DFT results

- Re3FeO12 in Fd-3: r2SCAN+U computed band gap Eg 2.72 eV
- DyIr3B2 in P6/mmm: DFT (PBE) ρ_calc 15.55 g/cc, E_compound − E_competing phases -32 meV/atom, N(EF) 0.30 per eV per atom
- GaCu3K2Te4 in C222: DFT (r2SCAN) cell volume per atom 26.9 A^3/atom
- Cs2SnBi2 in Ibam: hybrid DFT (HSE06) total magnetic moment per atom 0.00 μB per atom